Crystal & Symmetry & Case & Theory & Result \\
\hline
LaMoO4Cl & Pc, No. 7 & start: HSE06 & derived from G0W0@HSE06 & band gap increase from HSE06 to G0W0 1.53 eV \\
Na3BS3 & R32, No. 155 & - & DFT-PBE & elastic shear modulus 8.7 GPa \\
LiZn2AlS4 (lithium zinc aluminum sulfide) & P-42m, No. 111 & - & DFT-r2SCAN & net magnetic moment μ 0.00 μ_B/atom \\
Pb2TiTcO6 & Pc & - & r²SCAN+U & theoretical energy band gap 1.34 eV \\
Ti3Ta6C7Br2 & P3m1, No. 156 & - & DFT-r2SCAN & ΔHf -0.89 eV/atom \\
Li2Tl(CN)3 & Cm, No. 8 & - & DFT-r2SCAN & crystallographic density Dx 3.10 g/cm³; formation energy with respect to competing phases 374 meV/atom; cohesive energy of the solid 4.77 eV/atom \\
Sr2CoGaO5 & Pnma & - & r²SCAN+U & ΔHf -2.39 eV/atom \\
Th6PdSi2 (thorium palladium silicide) & I4/mcm, No. 140 & - & DFT-r2SCAN & crystallographic density Dx 10.72 g/cm³; formation energy with respect to competing phases 57 meV/atom; cohesive energy of the solid 5.95 eV/atom; DOS(EF) 1.22 per eV per atom \\
RbEuBr3 (rubidium europium bromide) & Pnma, No. 62 & - & DFT-r2SCAN & net magnetic moment μ 1.40 μ_B/atom \\
NaMg2PS & P3m1, No. 156 & - & DFT-r2SCAN & ΔHf -1.12 eV/atom \\
CoFeTa4O12 (cobalt iron tantalum oxide) & Cmmm, No. 65 & - & r²SCAN+U & ΔHf -2.84 eV/atom \\
RbCl3 (rubidium chloride) & Pa-3, No. 205 & - & DFT-r2SCAN & ΔHf -1.21 eV/atom \\
EuZnAlO4 (europium zinc aluminum oxide) & R3m, No. 160 & - & DFT-r2SCAN & crystallographic density Dx 5.97 g/cm³; formation energy with respect to competing phases 139 meV/atom; cohesive energy of the solid 5.34 eV/atom \\
Na2S2O6 & P21/c & - & DFT-PBE & crystallographic density Dx 1.87 g/cm³; formation energy with respect to competing phases 32 meV/atom; cohesive energy of the solid 4.26 eV/atom \\
La2GaGe2 (lanthanum gallium germanide) & Amm2, No. 38 & - & DFT-r2SCAN & ΔHf -0.88 eV/atom \\
Gd4GeO4 & I4/m, No. 87 & - & DFT-r2SCAN & ΔHf -2.98 eV/atom \\